- β-Ga2O3, Ca_Ga-Hf_Ga associate, in its lowest form at each charge: DFT-HSE06 (remark: the supercell may bias an open shell's anisotropy; it may have changed its form; not checked against measurements) change in defect formation energy at -2% biaxial strain in the (001) plane for charge state +1, with the Fermi level at the VBM 636 meV
- 4H-SiC, Sc_Si-Si_C associate, in its lowest form at each charge: DFT-HSE06 (remark: not checked against measurements) change in defect formation energy at -2% biaxial strain in the (001) plane for charge state +1, with the Fermi level at the VBM 803 meV, change in defect formation energy at -1% strain under uniaxial stress along [100] for charge state +1, most favorable orientation, Fermi level at the VBM 79 meV
- zircon-type ZrSiO4, F_O-Y_Zr associate, in its lowest form at each charge: DFT-HSE06 (remark: the supercell may bias an open shell's anisotropy; a charge isn't stable at this strain; not checked against measurements) change in defect formation energy at -2% biaxial strain in the (001) plane for charge state +1, with the Fermi level at the VBM 311 meV